Computed values

We ran r²SCAN+rVV10 on wurtzite GaN with Li on 8.33% of the cation sites and Ta on 8.33% of the cation sites (stress-free, one quasi-random Ga40Li4Ta4N48 cell) and found that its crystal density is 6.292 g/cc, its effective polar phonon frequency (⊥ c) is 520 1/cm and its effective polar phonon frequency along the c axis is 417 1/cm. We ran PBEsol on r²SCAN geometries on the intrinsic stacking fault on (111) in a random diamond-cubic Si0.917Ge0.083 alloy (without segregation) (remark: the same calculation in r2SCAN missed its lab check) and found that its SFE is 36.1 mJ/m². We ran HISS on defect complex of an oxygen vacancy and an added nitrogen atom near the a-SiO2/a-InGaZnO4 heterointerface (6.4 Å from interface 1 on the amorphous InGaZnO4 side) (remark: one site in one model; not checked against measurements) and found that its detachment energy of nitrogen as a free atom, with the charge state staying at 0 is 4.13 eV and its energy released on binding a free N atom, with the Fermi level at the conduction-band minimum of amorphous InGaZnO4 is 5.23 eV. When a C interstitial defect (C_{i}) in WC-type tantalum nitride (at the global minimum of its migration energy profile) is calculated with RPBE (remark: a rival form or path lies close; a doubtful electronic state; not checked against measurements), the lowest principal value of the force dipole tensor (positive when it dilates the crystal) is 22.2 eV, the P_2, elastic dipole tensor eigenvalue with P_1 ≤ P_2 ≤ P_3 (positive for expansion) is 22.2 eV and the elastic dipole tensor, max. principal value (> 0 for expansion) is 36.3 eV.